Nb4Ta5V [P4/mmm]
functional: r2SCAN
Bader partial charge averaged over Ta sites: -0.13 e
Bader partial charge averaged over Nb sites: 0.09 e
Bader partial charge averaged over V sites: 0.29 e

Cl6HgKSc [P-31c]
functional: r²SCAN+rVV10
Bader partial charge averaged over K sites: 0.88 e
Bader partial charge averaged over Hg sites: 0.98 e
Bader partial charge averaged over Sc sites: 2.03 e
Bader partial charge averaged over Cl sites: -0.65 e